r²SCAN-L predicts that BaSi2 (space group P63/mmc) has an E_form of -0.39 eV per atom. Experimentally, BaSi2 (Pnma) has a formation enthalpy of -36.6 kcal/mol (298 K). PBEsol predicts that Hf2CCd (space group R3m) has an E_form of -0.59 eV per atom. r2SCAN gives Y2CoNiB2N2 (space group P-4m2, tetragonal) an E_form of -1.20 eV per atom. LDA predicts that IrC2 (space group Immm, orthorhombic) has an E_form of 1.04 eV per atom. LDA predicts that Sr2Y2LiAgSe6 (space group Amm2, orthorhombic) (remark: doubtful: it includes the strain energy of another functional's geometry) has an E_form of -1.69 eV per atom. vdW-DF gives Mo2WRu3Ni6 (space group C2/m) (remark: doubtful: it includes the strain energy of another functional's geometry) an E_form of 0.03 eV per atom. r²SCAN+D3(BJ)-ATM predicts that SrPtAs2O8 (space group C2/m, monoclinic) (remark: doubtful: it includes the strain energy of another functional's geometry) has an E_form of -1.58 eV per atom. PET-MAD-S 1.6 (machine-learned potential) predicts that Au6TaNbS8 (space group P-4m2) has an E_form of -0.41 eV per atom.